First-principles data

Crystal & Space group & Theory & Colour parameter L* & Redness (a*) & CIELAB b* & C* \\
\hline
YScPd2 & P4/mmm, #123 & r²SCAN & 73 & 6 & 18 & 19 \\
Sr2Pd3Sn4 & Fmmm & r²SCAN & 81 & 0.00 & 4 & 4 \\
ZrV2P & Cmcm, #63 & r²SCAN & 78 & -1 & 2 & 2 \\
Ca2Au4Al3 & Cmce, #64 & r²SCAN & 87 & -1 & 3 & 3 \\
Sr2FeHfO6 & P4/mmm & r²SCAN+U & 46 & 1 & -12 & 12 \\
CaAg3In2 & P63/mmc, #194 & r²SCAN & 87 & -1 & -3 & 3 \\
La3GeS2 & P-3m1 & r²SCAN+rVV10 & 60 & -1 & -1 & 1 \\
InSn4S5 & I4/m, #87 & r²SCAN & 76 & 0.00 & -1 & 1 \\
HfTiInC & P63mc, #186 & r²SCAN & 77 & -1 & 5 & 5 \\
Fe5Sn & P-3m1, #164 & r²SCAN & 77 & 3 & 3 & 4 \\
ScPd8Te2 & Immm, #71 & r²SCAN & 77 & 2 & 0.00 & 2 \\
Y6SnSi2Te3 & C2/m & r²SCAN+rVV10 & 66 & 1 & 3 & 3 \\
Ti4Nb4Zn & I4/mmm & r²SCAN & 83 & -1 & 7 & 8 \\
Zr6PdGe2 & P-62m, #189 & r²SCAN & 79 & -2 & 5 & 5 \\
cubic pyrochlore Cd2Re2O7 & - & r²SCAN & 42 & 15 & -9 & 18 \\
Ta3Nb2B6 & Cmmm & r²SCAN & 77 & 0.00 & 5 & 5 \\
MoNi2Rh & Pmm2 & r²SCAN & 85 & -1 & -2 & 3 \\
ordered IrGe0.5Si0.5 & Pmn21, #31 & r²SCAN & 69 & -2 & -4 & 4 \\
NbAuZnGa & Pmmm, #47 & r²SCAN & 71 & 1 & -2 & 2 \\
Zr2PdZn & P4/mmm, #123 & r²SCAN & 80 & -2 & 10 & 11 \\
Mg2Au6Zn & P42/mnm, #136 & r²SCAN & 91 & 0.00 & 8 & 8 \\
LaYAgAu & Amm2 & r²SCAN & 80 & 1 & 15 & 15 \\
BiPdTe & Pmn21 & r²SCAN+rVV10 & 81 & -1 & 2 & 2 \\
La5Cu2Ga3Al15 & I4mm, #107 & r²SCAN & 81 & 3 & 1 & 3 \\
Ag6GeO4(SO4) & I41/amd, #141 & r²SCAN & 51 & 0.00 & -3 & 3 \\
MnNiPdAl & F-43m, #216 & r²SCAN & 73 & 0.00 & 1 & 1 \\
CaIr3Si2 & Imma, #74 & r²SCAN & 70 & 7 & -5 & 9 \\
TiCoNiPt & Pmmm, #47 & r²SCAN & 86 & 1 & 1 & 1 \\
Ti3CSbN & P-3m1, #164 & r²SCAN & 78 & 6 & 10 & 12 \\
Ag5SiTe6 & C2/m, #12 & r²SCAN+rVV10 & 66 & 8 & 1 & 8 \\
CuSi & Pnma, #62 & r²SCAN & 83 & -2 & -3 & 3 \\
HoPdSn & Pnma, #62 & r²SCAN & 72 & 4 & 8 & 8 \\